Computed values

crystal & space group & method & remark & ΔE$_f$ [eV/atom] \\
\hline
FeO$_6$Pb$_2$Sb & Fm$\bar{3}$m & DFT (PBEsol) & not the ground state & -1.30 \\
PdSn$_2$Sr & Cmcm & PET-OMat-S (machine-learned potential) & - & -0.68 \\
BrSbSe & P3m1 & r2SCAN+D3(BJ) & - & -0.55 \\
Al$_2$CrNb$_3$Si$_2$ & P3m1 & DFT (r2SCAN) & - & -0.01 \\